Simulation summary

At the PBEsol level, the (110) surface of chalcopyrite CdGeAs2 (I-42d) (8.4 Å film) shows an electron affinity of 4.4 eV.

At the HSE06@PBE level, Bi2O3(0001) (R-3c) (thickness t = 6.9 Å) shows a theoretical smallest direct gap of 3.238 eV. Experiment gives bulk Bi2O3 (β, tetragonal, P-421c) a band gap of 2.58 eV.

According to MS2, BaPbTiSnO6 (F-43m) has a theoretical band gap of 3.2 eV.

According to PET-OMAD-S+D3(BJ) (machine-learned potential), Ga3Te2Se (C2/m) has a bulk modulus of 30 GPa.

At the WC level, CoRhAl4(11-20) (R-3m) (thickness t = 8.1 Å) shows a density of states within about 0.2 eV of the Fermi level of 0.469 states/eV per atom.

According to PET-OMat-S (machine-learned potential), the (010) surface of WMo2C3 (Cm) (8.7 Å film) has a surface energy of 3.5 J/m2.

According to PBE, a neutral Mg antisite on the Zn site (MgZn) (site 3 of 4) in MgZn2O3 (Cm) (vs. pure elements, 36 atoms/cell) has a defect formation energy of -2.5 eV.

At the MACE-MPA-0 (machine-learned potential) level, BaScGeSi (Amm2) shows a bulk modulus of 38 GPa.

According to optB88-vdW, ZrSiC2(11-20) (R3m) (thickness t = 4.9 Å) (remark: doubtful: it includes the strain energy of another functional's geometry) has a surface energy of 1.9 J/m2.

At the LDA level, GaAlO3(11-20) (R3c) (thickness t = 4.9 Å) shows an ionization energy of 7.1 eV.

At the SCAN level, a Sb dopant on a Se site (SbSe) (site 3 of 6) in WMoTeSe3 (P1) (1 in every 12 substituted) (remark: doubtful: it includes the strain energy of another functional's geometry) shows a substitution energy of 2.0 eV.

At the GFN1-xTB (tight binding) level, InGa3SbP3 (R3m) shows a shear modulus (Hill average) of 28.50 GPa, a Young's modulus (Hill average) of 75.19 GPa, a highest zone-centre vibration of the computed cell of 326.5 cm⁻¹, an energy of mixing from In4SbP3 and Ga4SbP3 in the P-43m structure of -117.9 meV/atom, a Poisson's ratio (Hill average) of 0.319 and a Vickers hardness (empirical estimate) of 4.304 GPa.